At the MACE-MPA-0 (machine-learned potential) level, Nb4Ta4SiGe3 (Amm2, no. 38) (remark: without LO-TO splitting) shows an ω_max(Γ) of 361 cm-1.